First-principles data

At the B3LYP-D4/C-PCM level, the attack of water on SiF3-OHf(OH)3 (a cluster representing hafnium silicate) that breaks the Si–O bond in aqueous solution (3 further explicit waters, in pure water, associative path) (remark: this method missed its lab check; the metal has fewer neighbors than in many solids, so may react far more easily than its film; the metal may hold too few waters; forms with a further bridge, which can be much lower, were left out) shows a Gibbs energy rise at 25 °C (between the two points that set ωB97M-V's barrier) of 52.8 kJ/mol. At the harmonic transition-state theory on optB88-vdW//rev-vdW-DF2 level, the reaction Rh(MeCp)(chd)* → Rh(MeCp)* + chd* on Rh(111) precovered with 7.6 O per nm² (1.57 nm² cell, chd: 1,3-cyclohexadiene) (remark: the same calculation in rev-vdW-DF2 missed its lab check on clean surfaces' barriers; includes a transfer of charge that depends on the cell, and is probably overstated; the layer has a lower arrangement that the search missed; the search may have missed a lower arrangement of the layer; DFT didn't follow the whole path; may be too fast, as any rise to the separated fragments isn't counted) shows a log10 of the forward rate constant in s⁻¹ (200 °C) of 4.6, a log10 of the forward rate constant in s⁻¹ (300 °C) of 5.8 and a log10 of the forward rate constant in s⁻¹ (400 °C) of 6.7. At the PBE0-D3(BJ)/SMD//B3LYP-D4 level, the aqueous cleavage of the Sn-O bond of Sn(OH)F2-OSn(OH)3 (a cluster model of SnO2) by HF (3 further explicit waters, etchant at 1 mol/L, a path on which the metal first binds the new group) (remark: this method missed its lab check; the metal has fewer neighbors than in many solids, so may react far more easily than its film; the metal may hold too few waters; ωB97M-V's barriers on metals are below measured ones; forms with a further bridge, which can be much lower, were left out) shows a Gibbs energy barrier at 25 °C (largest rise from the reactants or any minimum reached first) of 59.5 kJ/mol and a log10 of the Eyring rate per bond in s⁻¹ (25 °C, 1 mol/L of etchant) of 2.4. According to LAK on r2SCAN geometries, a Zn atom (bonded to 4 O and 1 H; to 5 O without the defect; 1.76 Å from the defect) at an O vacancy holding one H (charge +1; as H on metal; the missing O was bonded to 1 In, 2 Ga and 1 Zn; nearest metals Ga at 1.8 Å, Zn at 2.1 Å, Ga at 2.3 Å, In at 2.4 Å and Ga at 3.5 Å) in non-crystalline In–Ga–Zn oxide with [In]:[Ga]:[Zn] = 1:4:1 (remark: such values missed their lab check; a learned potential made the glass) has a quadrupole coupling C_Q of ⁶⁷Zn of 21.4 MHz. At the PBEsol ΔSCF on r2SCAN geometries level, a Ti atom (bonded to 5 N at 2.05 to 2.13 Å and 1 O at 2.14 Å; bonded to the added O; 2.1 Å into the electrode from the electrode's outer plane) at interstitial O (2.3 Å into the electrode from the electrode's outer plane) in a stack of monoclinic HfO2(010) slab contacted on both sides by TiN(001) (remark: atoms' shifts narrowly missed their lab check; one small model of the interface; the stack has a lower, rebuilt form; includes a wider rearrangement of the stack; atoms move off their sites) shows a core-level Ti 2p binding-energy shift (relative to the same atom without the defect) of 0.09 eV, an initial-state part of the Ti 2p shift (relative to the same atom without the defect) of 0.15 eV and a final-state (screening) part of the Ti 2p shift (relative to the same atom without the defect) of -0.06 eV. At the DFT-r2SCAN level, the Ga_Ge–Bi_Ge complex in alpha-germanium (in its lowest form at each charge) shows a relaxation volume (charge 0) of 16.6 Å³, a slope of the formation energy with tensile biaxial strain in the (001) plane (charge 0) of -97 meV/% and a slope of the formation energy with tensile strain under uniaxial stress along [110] (charge 0) of -47 meV/%. At the harmonic transition-state theory on r2SCAN+rVV10//rev-vdW-DF2 level, the reaction Hf(CH3)2Cp2* + H* → Hf(CH3)Cp2* + CH4* on Hf/N-terminated HfN(100) (remark: the same calculation in rev-vdW-DF2 missed its lab check on barriers; an adsorbed state has a lower form, perhaps behind a barrier; further bonds break past the saddle) shows a log10 of the forward rate constant in s⁻¹ (200 °C, per site at unit coverages) of -7.3, a log10 of the forward rate constant in s⁻¹ (300 °C, per site at unit coverages) of -3.9 and a log10 of the forward rate constant in s⁻¹ (400 °C, per site at unit coverages) of -1.6. According to DFT-HSE06, the V_Be–Li_Be complex in bromellite (beryllium oxide) (in its lowest form at each charge) (remark: the pair may not be bound; not checked against measurements) has a transition level above the valence band top at a hydrostatic volume change of -1.5% (-1/-2) of 2.463 eV, a transition level above the valence band top at a hydrostatic volume change of +1.5% (-1/-2) of 2.406 eV, a transition level above the valence band top at -2% biaxial strain in the (001) plane (-1/-2) of 2.579 eV, a transition level above the valence band top at +2% biaxial strain in the (001) plane (-1/-2) of 2.195 eV, a transition level above the valence band top at -1% strain under uniaxial stress along [100] in the most favourable orientation (-1/-2) of 2.482 eV and a transition level above the valence band top at +1% strain under uniaxial stress along [100] in the most favourable orientation (-1/-2) of 2.413 eV. At the HISS level, N on O's site near the interface of amorphous Al2O3 on amorphous InGaZnO4 (1.4 Å into the amorphous Al2O3 from interface 2, at a site bonded to 3 Al) (remark: one site in one model; includes a wider rearrangement of the stack; not converged with the cell's size; an unsure charge correction; the same calculation in HSE06 missed its lab check) shows a transition level above valence band of amorphous InGaZnO4 (+5/+4) of 1.71 eV and a transition level above valence band of amorphous InGaZnO4 (+4/0) of 2.21 eV. At the r2SCAN+rVV10 level, an O vacancy near the interface of a-SiO2 on ML MoS2 (4.1 Å into the amorphous SiO2 from interface 1, at a site bonded to 2 Si) (remark: one site in one model; one charge is only metastable; includes a wider rearrangement of the stack; the same calculation in HSE06 missed its lab check) shows a transition level above valence band of monolayer MoS2 (+2/0) of -0.70 eV. According to LAK on r2SCAN geometries, a Ga atom (bonded to 4 O; 3.90 Å from the defect) at an O vacancy with one H 2.2 Å away (charge -1; as H on metal; the missing O was bonded to 2 Ga and 1 Zn; the metals nearest to the vacant site are Ga at 1.2 Å, Zn at 1.9 Å, Ga at 2.4 Å, Ga at 2.7 Å and Zn at 3.1 Å) in amorphous gallium-zinc oxide (2:1 Ga:Zn) (remark: such values missed their lab check; a learned potential made the glass; metals trap two of the electrons) has a quadrupole coupling C_Q of ⁷¹Ga of 26.7 MHz. At the DFT-PBEsol level, the band of the Si-C stretch of CH2 bonded to C and Si (mixed with the skeletal bend at Si bonded to C, two Cl and O; symmetric Si-O stretch of O bonded to two Si; one mode per cell) at the reacting site after the step O-H* + Si(nPr)Cl3 → O-Si(nPr)Cl2* + HCl on amorphous SiO2 with a surface OH density of 4.1 nm⁻² (1.5 nm² cell) (remark: not checked against measurements; one small patch, and a learned potential made the glass; the product may have lower forms) shows an infrared intensity (per cell, field normal to the surface) of 1.4 km/mol. At the harmonic transition-state theory on optB88-vdW//rev-vdW-DF2 level, the reaction Ru(chd)(CO)3* → Ru(cyclo[CH2CHCHCHCHCH])(CO)3* + H* on Ru(10-15) precovered with 5.9 CO per nm² (1.69 nm² cell, chd: 1,3-cyclohexadiene) (remark: the same calculation in rev-vdW-DF2 missed its lab check on clean surfaces' barriers; the barrier may be far too high, as the path may not begin at the reactant's lowest pose; any barrier to entering the layer is left out) shows a log10 of the reaction probability per collision from the gas (300 °C, if the layer doesn't block it) of 0.0. According to transition-state theory with Eckart tunneling on PBE0-D3(BJ)//ωB97X-D3(BJ), the bimolecular oxidative-addition reaction between Rh(CH2CHCH2)(CO)2(g) and GeH4(g) producing RhH(CH2CHCH2)(GeH3)(CO)2(g) (remark: the same calculation in ωB97M-V missed its lab check on rates; part of the path wasn't followed, so the barrier may be higher; may be far slower at low pressure) has a log10 of the rate constant in cm³ molecule⁻¹ s⁻¹ (100 °C, high-pressure limit) of -14.8, a log10 of the rate constant in cm³ molecule⁻¹ s⁻¹ (200 °C, high-pressure limit) of -14.6, a log10 of the rate constant in cm³ molecule⁻¹ s⁻¹ (300 °C, high-pressure limit) of -14.4 and a log10 of the rate constant in cm³ molecule⁻¹ s⁻¹ (400 °C, high-pressure limit) of -14.3. According to rev-vdW-DF2, SiH3SiH2SiH2 adsorbed on Ni-terminated δ-Ni2Si(100) (axes b < a < c) precovered with 5.7 Cl per nm² (1.05 nm² cell) (remark: an adsorbate has partly split) has a net Bader charge on the adsorbate of 0.51 e, a work function change on adsorption of -0.45 eV and a highest harmonic wavenumber of the adsorbate of 2187 cm-1. According to harmonic transition-state theory on rev-vdW-DF2, CHOH(a) → HCO(a) + H(a) on the Al-terminated (10-11) face of Ni2Al3 (remark: this method missed its lab check on barriers) has a log10 of the forward rate constant in s⁻¹ (200 °C) of 7.5, a log10 of the forward rate constant in s⁻¹ (300 °C) of 8.5, a log10 of the forward rate constant in s⁻¹ (400 °C) of 9.1 and a log10 of the backward rate constant in s⁻¹ (300 °C, per site at unit coverages) of -5.9.